{"formula": "Pb₂BiNbO₆", "sg": "Pmm2, #25", "xc": "HSE06@PBE", "calculated band gap [eV]": 2.39}
{"formula": "S2SiO6", "sg": "P21/c", "xc": "HSE06@PBE", "calculated band gap [eV]": 7.00}
{"formula": "Cs₂NaInF₆", "sg": "Fm-3m, #225", "xc": "PBE+D3+SOC", "calculated band gap [eV]": 5.32}
{"formula": "BaSrTi₂O₆", "sg": "Fm-3m, #225", "case": "biaxial ε_∥ = -1.2%, (110) plane", "observed": "Ba0.5Sr0.5TiO3 (alloy, Pm-3m): optical gap = 3.96 eV (film)", "xc": "DFT (LDA)", "calculated band gap [eV]": 1.79}